DFT results

| compound | symmetry | theory | result |
|---|---|---|---|
| CsKSiF6 | P312 | HSE | calculated minimum direct energy gap 8.43 eV; calculated band gap including spin-orbit coupling 8.43 eV |
| SrCrSeO₆ | No. 5 | GW (G0W0 from r2SCAN) | calculated minimum direct energy gap 2.36 eV; calculated band gap including spin-orbit coupling 2.35 eV; spectral weight of the quasiparticle peak at the VBM 0.70; quasiparticle residue at the bottom of the conduction band 0.69 |
| TlCeAgS3 | Cmcm | HSE | calculated minimum direct energy gap 1.54 eV; calculated band gap including spin-orbit coupling 1.25 eV; calculated direct gap E_g,dir with spin-orbit coupling included 1.41 eV |
| Ag₃Mo₃O₉(AsO₄) | No. 2 | HSE | calculated minimum direct energy gap 2.84 eV; calculated band gap including spin-orbit coupling 2.78 eV |
| BeGaAlSe₄ | No. 82 | HSE | calculated minimum direct energy gap 3.31 eV; calculated band gap including spin-orbit coupling 3.06 eV; calculated direct gap E_g,dir with spin-orbit coupling included 3.17 eV |
| C₄H₁₄I₆N₂Pb | No. 14 | HSE | calculated minimum direct energy gap 2.82 eV; calculated band gap including spin-orbit coupling 1.99 eV; calculated direct gap E_g,dir with spin-orbit coupling included 1.99 eV |
| KInGeO₄ | No. 11 | r²SCAN | calculated minimum direct energy gap 2.66 eV |
| CuMnIrO₆ | No. 15 | HSE | calculated minimum direct energy gap 1.50 eV |